First-principles data

| formula | system | method | remark | ΔE_seg (bulk Mo substitutional reference, negative = exothermic segregation) [eV] |
|---|---|---|---|---|
| Al at the Σ11 symmetric tilt grain boundary of bcc Mo with boundary plane (332) and tilt axis [1-10] | substitutional at the most compressed Mo site, one solute per 0.93 nm² | DFT (r2SCAN) | this method missed its lab check | 0.31 |